Simulation summary

r2SCAN gives an O atom (bonded to 1 In, 1 Ga and 1 Zn; to 2 In and 1 Zn without the defect; 1.66 Å from the defect) at an O vacancy (charge +2; the missing O was bonded to 1 In, 1 Ga and 1 Zn; nearest metals Ga at 2.1 Å, In at 2.4 Å, Zn at 2.4 Å, Zn at 2.8 Å and In at 3.2 Å) in underdense amorphous InGaZnO4 of density 5.24 g/cm³ (remark: such values missed their lab check; a learned potential made the glass) a quadrupole coupling C_Q of ¹⁷O of 4.47 MHz and a field-gradient asymmetry η of 0.27.